Simulation summary

Task: estimate the PBE+D3(BJ) result for the (10-10) surface of NiAs-type SnCu [P63/mmc] (7.1 Å film) (remark: doubtful).
Answer: electronic DOS in a window of about ±0.2 eV centered on the Fermi energy 0.606 states/eV per atom